FeSi-type RuSi in P213 by PBEsol+SOC => calculated energy of the lowest unoccupied state relative to the highest occupied state 0.154 eV
BaSrPt2Te2 in Imm2 by HSE => calculated bandgap 0.00 eV
iron aluminum silicide (Fe8Al2Si) in C2/m, no. 12, (1 0 0) facet, t_film = 5.0 Å by PET-OMat-S (machine-learned potential) => γ_surf 2.31 J m⁻²
V-Ir-Ga compound VIr4Ga3 in C2/m, no. 12 by OFR2 => mean density of states in a window of roughly ±0.4 eV centred on E_F 0.427 states/eV per atom, spin polarization ratio near the Fermi energy 30.15 %, largest local spin magnetic moment μ_spin 0.257 μ_B
NaLiPbGeCl6 in R3, no. 146 by PET-OMAD-S (machine-learned potential) => average volume per atom 25.6 Å^3/atom
hexagonal YH3O3 in P63/m, no. 176 by GGA-PBEsol => calculated direct band gap 3.779 eV
Li2NiO2 in P-3m1, (0001) surface, 14.8 Å film by LAK => VBM depth below vacuum 3.12 eV
barium titanium niobium oxide (Ba2TiNbO6) in Fm-3m, no. 225, Cd at the Ti position, sublattice concentration 1/4 by GGA-PBEsol => substitution energy E_sub 5.11 eV
barium iridium nickel arsenide (BaIrNiAs2) in I-4m2, no. 119, (1 0 0) facet, t_film = 10.0 Å by HSE (remark: doubtful: it includes the strain energy of another functional's geometry) => γ_surf 0.61 J m⁻²
nordenskiöldine (CaB2SnO6) by GGA-PBEsol => calculated max. energy gap near E_F 3.942 eV, calculated energy of the lowest unoccupied state relative to the highest occupied state 3.942 eV
francium silver sulfide (FrAgS) in Cmcm, no. 63 by HSE => m_e* 0.37 m_e
magnesium copper phosphide (MgCuP) in P-62m, no. 189 by BEEF-vdW => mean density of states in a window of roughly ±0.2 eV centred on E_F 0.029 states/eV per atom